## TlFeI3 [Pnma]
r²SCAN+U+rVV10 results
occupied I 5p band center relative to the valence band maximum: -1.86 eV

## cubic vacancy-ordered double perovskite rubidium hexaiodostannate(IV)
r²SCAN+rVV10 results
occupied I 5p band center relative to the valence band maximum: -1.44 eV

## TlMnRhSe3 [Cmcm]
DFT-r2SCAN results
occupied Rh 4d band center relative to the valence band maximum: -2.47 eV
Se 4p orbital occupancy per atom: 4.5
occupied Se 4p band center relative to the valence band maximum: -3.24 eV

## RbLiPuBr5 [C2/c]
r²SCAN+U results
occupied Br 4p band center relative to the valence band maximum: -1.91 eV

## Rb2Ag2ZrTeS3 [P1]
r²SCAN+rVV10 results
occupied Te 5s band center relative to the valence band maximum: -10.23 eV
Te 5p orbital occupancy per atom: 4.8
occupied Te 5p band center relative to the valence band maximum: -1.59 eV
S 3p orbital occupancy per atom: 4.9
occupied S 3p band center relative to the valence band maximum: -2.37 eV

## KAgThCl6 [P-31c]
r²SCAN+rVV10 results
occupied Th 5f band center relative to the valence band maximum: -1.96 eV
Cl 3p orbital occupancy per atom: 5.4
occupied Cl 3p band center relative to the valence band maximum: -2.33 eV

## Cs2AgGdBr6 [Fm-3m]
r²SCAN+rVV10 results
occupied Gd 4f band center relative to the valence band maximum: -4.23 eV
Br 4p orbital occupancy per atom: 5.5
occupied Br 4p band center relative to the valence band maximum: -1.88 eV

## Cs3NaCe3Te8 [R-3m]
r²SCAN+rVV10 results
occupied Te 5s band center relative to the valence band maximum: -9.92 eV
Te 5p orbital occupancy per atom: 4.6
occupied Te 5p band center relative to the valence band maximum: -1.41 eV

## KAuZrSe3 [P21/m]
r²SCAN+rVV10 results
occupied Se 4p band center relative to the valence band maximum: -2.92 eV

## LaMg3Bi3 [P63/m]
r²SCAN+rVV10 results
occupied Bi 6p band center relative to the valence band maximum: -1.97 eV

## Cs2LiSbCl6 [Fm-3m]
r²SCAN+rVV10 results
occupied Cl 3p band center relative to the valence band maximum: -2.30 eV

## Al2TiI4Br4 [C2/m]
r²SCAN+U+rVV10 results
occupied Br 4p band center relative to the valence band maximum: -3.02 eV

## KYZnSe3 [Cmcm]
r²SCAN+rVV10 results
occupied Se 4p band center relative to the valence band maximum: -1.81 eV

## BaHo2Te4 [Pnma]
r²SCAN+rVV10 results
occupied Te 5p band center relative to the valence band maximum: -2.04 eV

## Ba2AuPaTe5 [Cmc21]
r²SCAN+rVV10 results
occupied Pa 5f band center relative to the valence band maximum: -1.45 eV
Te 5s orbital occupancy per atom: 1.8
occupied Te 5s band center relative to the valence band maximum: -10.79 eV
Te 5p orbital occupancy per atom: 4.7
occupied Te 5p band center relative to the valence band maximum: -2.32 eV

## CsGeI2Br [Cm]
r²SCAN+rVV10 results
occupied I 5p band center relative to the valence band maximum: -2.67 eV
Br 4p orbital occupancy per atom: 5.4
occupied Br 4p band center relative to the valence band maximum: -3.27 eV